DFT (r2SCAN) run on diffusion of the B interstitial or interstitialcy along the Σ5 (210)[001] symmetric tilt grain boundary in diamond-cubic Si, q = 0 (remark: not checked against measurements) finished: defect segregation energy E_seg, referenced to the same defect in bulk silicon (negative if bound) = -1.16 eV